{"formula": "CdZnSeS", "sg": "I2_12_12_1", "xc": "Stillinger-Weber (force field)", "enthalpy of mixing ΔH_mix from the P-4m2 end members CdZnS2 and CdZnSe2 [meV per atom]": 5.283}
{"formula": "Cd2Zn2Se3S", "sg": "Fmm2", "xc": "revPBE", "remark": "doubtful: it includes the strain energy of another functional's geometry", "enthalpy of mixing ΔH_mix from the P-4m2 end members CdZnS2 and CdZnSe2 [meV per atom]": 3.898}